transition-state theory on r2SCAN+rVV10 (no better than guessing on published processes) predicts that the initial uptake of (2,4-dimethylpentadienyl)(ethylcyclopentadienyl)ruthenium after the inhibitor (dimethylamino)trimethylsilane (100 Pa; a layer with a one-molecule gap in each cell wherever it stays, which leaves SiOCH with none) on bare Cu(111) versus methylated amorphous SiO2 (a model of SiOCH), with 2.8 Si-CH3 and 1.4 OH per nm² (precursor at 10 Pa) (remark: this method missed its lab check on sticking probabilities; first steps on ideal surfaces, not a film's selectivity; one patch of a glass that a learned potential made; the limits are for a further step that takes 1 s or no time; the slab may have a lower form; this approach missed its lab check on selectivity; uptake on Cu(111) may be too high; uptake on SiOCH may be too low) has a lower limit of the common logarithm of the Cu(111)-to-SiOCH uptake-rate ratio at 150 °C of 8.6 and an upper limit of the log10 uptake-rate ratio Cu(111)/SiOCH at 150 °C of 10.1.